Calculated properties

According to ωB97M-V//ωB97X-D3(BJ), an intermediate of the gas-phase ligand exchange Ga(CH3)3 + AlCl3 → Ga(CH3)2Cl + Al(CH3)Cl2 (singlet, with both the old and the new bonds) (remark: not checked against measurements) has an enthalpy at 298 K relative to the separated reactants of -98.3 kJ/mol. At the rev-vdW-DF2 level, CH2C(CH)O* on Pt(111) shows a shortest bond from adsorbate C to surface Pt of 2.06 Å, a C-H bond length within the adsorbate of 1.10 Å, a longest C-C bond length within the adsorbate of 1.51 Å and a C-O bond length within the adsorbate of 1.22 Å. According to CCSD(T)//PBE0-D3(BJ), the gas-phase reaction Co(SiH3)(CO)4 → Co(SiH3)(CO)3 + CO (remark: a large T1 diagnostic) has a bond dissociation enthalpy at 298 K of 144.5 kJ/mol. At the HSE06 on r2SCAN geometries level, a Zn atom (bonded to 3 O at 1.84 to 1.94 Å) in a-InGaZnO4 (cooling rate 270 K/ps) (defect-free, quenched sample 2) (remark: such values missed their lab check; a learned potential made the glass) shows a quadrupole coupling C_Q of ⁶⁷Zn of 48.3 MHz. At the ωB97M-V/C-PCM//B3LYP-D4 level, the Si–Si bond-breaking reaction of NH4⁺/F⁻ with Si(SiH3)(OH)2-SiH3, a cluster model for silicon, in water (3 further explicit waters, etchant at 1 mol/L, its parts already together, associative path) (remark: this method missed its lab check; the change with temperature is unreliable) shows a log10 of the Eyring rate per bond in s⁻¹ (80 °C, 1 mol/L of preassociated etchant) of 5.7. According to RPBE//rev-vdW-DF2, the reaction TaCl5(g) + 9 SiH3Cl(g) → TaSi2(s) + 7 SiH2Cl2(g) + 13/2 H2(g) (remark: this method missed its lab check, putting depositions too far uphill) has an electronic reaction energy of -1.44 eV, a reaction free energy with each gas at 1 bar (200 °C) of -3.18 eV, a reaction free energy with each gas at 1 bar (300 °C) of -3.51 eV and a reaction free energy with each gas at 1 bar (400 °C) of -3.85 eV. At the a collision-limit estimate on PBE0-D3(BJ) level, the gas-phase reaction IF5 → IF4 + F (remark: not checked against measurements) shows a log10 of an upper bound on the high-pressure rate constant in s⁻¹ (200 °C) of -22.1, a log10 of an upper bound on the high-pressure rate constant in s⁻¹ (300 °C) of -15.1 and a log10 of an upper bound on the high-pressure rate constant in s⁻¹ (400 °C) of -10.2. At the ωB97M-V//r2SCAN+rVV10 level, bis(ethylcyclopentadienyl)ruthenium adsorbed on a full inhibitor layer of acetic acid (bound by AcOH + OH* → C2H3O2* + H2O; 5.4 per nm²) on a-Al2O3 with an OH site density of 7.2 sites/nm² (1.11 nm² cell) (remark: not checked against measurements; crowded by its periodic images; one patch of a glass that a learned potential made; the reference layer relaxed to a lower form; the slab has a lower form) shows a molecular adsorption energy (negative if bound) of -0.92 eV. At the hybrid DFT (HSE06) level, Pca2₁ HfO2 with Gd on 3.12% and Nb on 3.12% of the cation sites (stress-free, one quasi-random Hf30GdNbO64 cell) (remark: not checked against measurements) shows a lattice constant a of 5.255 Å, a lattice constant b of 5.042 Å and a lattice constant c of 5.071 Å. At the hybrid DFT (HSE06) level, a near-interface C dangling bond with three Si back-bonds at SiO2/4H-SiC(1-100) (0.2 Å into the 4H-SiC from interface 1, total charge 0, reaction: C• + H2 → C-H + H) (remark: one path at one site in one model; this method missed its lab check) shows a forward barrier of 0.50 eV, a reverse barrier of 0.50 eV and a reaction energy (final less initial state) of 0.00 eV. According to DFT (r2SCAN), Y-doped rocksalt Al0.83Sc0.17N with 2.08% of the cation sites substituted (stress-free, one quasi-random Al39Sc8YN48 cell) (remark: not checked against measurements) has a lattice constant a of 4.157 Å. At the LAK on r2SCAN geometries level, a Zn atom (bonded to 4 O; 3.80 Å from the defect) at an O vacancy (charge 0; the missing O was bonded to 2 Ga and 1 Zn; nearest metals Ga at 1.5 Å, Ga at 1.6 Å, Zn at 2.1 Å, Zn at 3.4 Å and Ga at 3.5 Å) in amorphous In-Ga-Zn-O (In:Ga:Zn = 1:2:1) (remark: such values missed their lab check; a learned potential made the glass) shows a quadrupole coupling C_Q of ⁶⁷Zn of -16.4 MHz.